Computed values

Q: What does r2SCAN give for LaNi3ZnAl in #10?
A: The density of states at the Fermi level is 0.66 per eV per atom.

Q: What does r2SCAN give for TaRhAuZn in #99?
A: The density of states at the Fermi level is 0.41 per eV per atom.